Simulation summary

When AgPtAu6 (space group I4/mmm, #139) ((110) biaxial strain, ε = +2.25%) is calculated with WC (remark: doubtful), the density of states within about 0.2 eV of the Fermi level is 0.307 states/eV per atom.
We ran PBE0@PBE on NaO4Cl (space group P42/nmc) and found that its calculated smallest direct gap is 7.880 eV.
We ran rVV10 on URh2Ge2 (space group I4/mmm, #139) and found that its density of states within about 0.4 eV of the Fermi level is 1.254 states/eV per atom and its largest spin moment on one atom is 2.247 μB.
When Al4N2PSb (space group Cm) is calculated with r2SCAN+rVV10, the density of states within about 0.2 eV of the Fermi level is 0.193 states/eV per atom.
We ran HSE on NbRuCu4 (space group F-43m, #216) and found that its calculated band gap is 0.00 eV.
When Fe2Ni (space group Cmcm) is calculated with GGA-PBEsol, the density of states within about 0.2 eV of the Fermi level is 0.894 states/eV per atom, the spin polarisation near the Fermi level is -15.02 %, the largest spin moment on one atom is 2.444 μB, the magnetocrystalline anisotropy (positive for an easy axis) is 0.010 meV/atom, the magnetocrystalline anisotropy per volume (positive for an easy axis) is 0.144 MJ/m³ and the orbital moment of the most magnetic element is 0.047 μB.
We ran r²SCAN on AgIn5 (space group Cmmm, #65) and found that its formation energy is 0.03 eV per atom.
When TiRuO3 (space group R3c) is calculated with vdW-DF2 (remark: doubtful), the hole mass (harmonic mean over directions) is 1.929 m_e.
When Cd5ZnS5Te (space group P3m1, #156) is calculated with GGA-PBEsol (remark: without LO-TO splitting), the highest zone-center phonon is 314 cm⁻¹.
When hexagonal HgO (+1% [11-20] uniaxial strain) is calculated with rev-vdW-DF2 (remark: doubtful), the hole mass (harmonic mean over directions) is 1.645 m_e.
We ran r2SCAN+D4 on C16H10HgN4S4 (space group C2, #5) (under 3 GPa pressure) and found that its calculated band gap is 2.44 eV.
When Ce2S2Te (space group P-3m1) (on the lattice of Lu2S2Te) is calculated with GGA-PBEsol, the bulk modulus is 83 GPa.